perovskite cell of 8 SrTiO3 units with 4 of its strontium atoms replaced by calcium, single SQS, relaxed to zero stress
functional: r²SCAN+rVV10
remark: not checked against measurements; the perovskite cell's tilts and polarity may come from its cation order
energy relative to 0.5 perovskite SrTiO3 + 0.5 perovskite CaTiO3: 61.6 meV per formula unit

perovskite superlattice with SrTiO3 and CaTiO3 layered parallel to the (111) plane, 2/2 cation-layer stacking, stress-free
functional: r²SCAN+rVV10
remark: not checked against measurements
energy relative to 0.5 perovskite SrTiO3 + 0.5 perovskite CaTiO3: 70.0 meV per formula unit